Simulation summary

Compound  Space group  Case  Method  Remark  Result
pair of neutral Mn and Ge atoms in vacuum  -  in the lowest electronic state located  scalar-relativistic r²SCAN  -  gap from the lowest to the next electron configuration found with the atoms 0.3 Å apart 0.57 eV; gap from the lowest to the next electron configuration found with the atoms 0.8 Å apart 0.86 eV; gap from the lowest to the next electron configuration found with the atoms 0.9 Å apart 0.48 eV; gap from the lowest to the next electron configuration found with the atoms 1 Å apart 0.57 eV; gap from the lowest to the next electron configuration found with the atoms 1.1 Å apart 0.05 eV; gap from the lowest to the next electron configuration found with the atoms 1.2 Å apart 0.62 eV
diamond cubic Si  Fd-3m  Ti on Si's site, charge -1, spin 1/2, about D2d symmetry, nucleus: Si with 4 Si at 2.35 to 2.36 Å, 7.71 Å from the atom with the most spin, mean of 4 alike  PBEsol on HSE06 geometries  sensitive to the k-mesh; the isotropic part lacks core polarization  Si-29 contact hyperfine constant 0.80 MHz; anisotropic ²⁹Si hyperfine constant b (A∥ = a + 2b) 0.09 MHz
elementary step SiCl3CH3* + * → CH3* + SiCl3* on tetragonal WSi2(112) with Si termination  -  -  rev-vdW-DF2  not checked against measurements  energy change of the surface reaction, each species adsorbed on its own -1.17 eV
Sc solute at the (10-11)[1-210] symmetrical tilt grain boundary in hcp Ru  -  Γ = 1/0.66 atoms/nm²  PBEsol  the same calculation in r2SCAN missed its lab check  ΔE_seg for the most stable segregation site, bulk Ru substitutional reference (negative = attractive) -0.49 eV
alpha-quartz SiO2  -  Re replacing Si, overall spin moment 4 μB when the defect charge is -1, 3 μB when it is -2, metastable arrangement when it is -1  HSE06  a lower electronic state was found; such values missed their lab check  Franck–Condon shift dFC in charge state -1, from the geometry of charge state -2 3.06 eV; Franck–Condon shift dFC in charge state -2, from the geometry of charge state -1 2.60 eV
2H-WS2 (P63/mmc) with Ta on 4.17% of the W sites (7.7×10²⁰ cm⁻³)  -  bulk layered crystal, periodic array of neutral dopants, at the undoped r2SCAN+rVV10 lattice  r²SCAN on r²SCAN+rVV10 geometries  the same calculation in HSE06 missed its lab check  effect of spin-orbit interaction on the optical effective mass m*_opt (pure host, rigid bands, equal hole count) 0.0 %
fluorinated α-Al2O3(0001) with 10.2 F/nm²  -  reaction AlCl3* → Al vacancy + AlCl3(g) at a top Al atom (originally bonded to 3 F and 3 O), 1.37 nm² supercell with the surface rebuilt  r²SCAN+rVV10  not checked against measurements; a state may be metastable; the starting site has a lower form; the surface has many rebuilt forms, and lower ones may exist  E_des of the etch product 4.36 eV
freestanding (111)-oriented monoclinic ZrO2 (P21/c) thin film with a thickness of 5 cation layers  -  3 NH3 adsorbed on each surface per 49 Å² cell  r²SCAN+rVV10  not checked against measurements; sensitive to the arrangement of H  unsigned vacuum potential jump ΔV_vac between opposite faces 0.00 eV; change in ionization potential relative to the bare film (from the bulk VBM, averaged over both surfaces) -2.68 eV
splitting of a free AlCl3(NH3) molecule into neutral AlCl2(NH3) and Cl fragments  -  -  ωB97M-V//ωB97X-D3(BJ)  not checked against measurements  BDE(0 K) 5.45 eV
gas-phase reaction MoOCl4 + SiF(OH)(OSiH3)2 → MoO(OSiF(OSiH3)2)Cl3 + HCl  -  second reactant: a molecular model of a silanol beside a fluoride; surface modeled: silica  transition-state theory with Eckart tunneling on ωB97M-V//ωB97X-D3(BJ)  not checked against measurements  log10 of the per-collision reaction probability at 100 °C in the high-pressure limit -8.8; log10 of the per-collision reaction probability at 200 °C in the high-pressure limit -8.6; log10 of the per-collision reaction probability at 300 °C in the high-pressure limit -8.4; log10 of the per-collision reaction probability at 400 °C in the high-pressure limit -8.2
P21/c HfO2 with 18.8% of the cations replaced by Ga, charge-balanced by O vacancies at 4.69% site concentration  -  zero external stress, random alloy modelled by one Hf26Ga6O61 SQS  PBEsol  -  εr^S (static, mean) 17.4; lowest eigenvalue of the clamped static dielectric tensor 15.7; intermediate principal low-frequency dielectric constant at constant strain, ionic plus electronic 17.8; highest principal component of the static clamped-strain permittivity 18.8
a-Ga-Zn-O (cation ratio Ga:Zn = 1:2)  -  O atom (bonded to 4 Zn; 3.53 Å from the defect) at an O vacancy (charge 0; the missing O was bonded to 1 Ga and 2 Zn; nearest metals Ga at 1.5 Å, Zn at 1.6 Å, Zn at 2.0 Å, Ga at 3.1 Å and Zn at 3.6 Å)  r2SCAN  such values missed their lab check; a learned potential made the glass  electric quadrupole coupling constant C_Q of the O-17 nucleus 4.70 MHz; asymmetry parameter of the nuclear quadrupole interaction 0.24